Simulation summary

the reaction CH3CH2CH2CH3* → CH3CH2CH2CH2* + H* on Ru(10-15) by optB88-vdW//rev-vdW-DF2 (remark: the same calculation in rev-vdW-DF2 missed its lab check) => activation barrier from the adsorbed reactant 0.54 eV, energy of the transition state relative to the gas-phase reactant -0.28 eV
dissociation step *CCC(C)O → *CCO + *C2 on the (110) facet of Mo by optB88-vdW//rev-vdW-DF2 (remark: the same calculation in rev-vdW-DF2 missed its lab check) => activation barrier from the adsorbed reactant 0.43 eV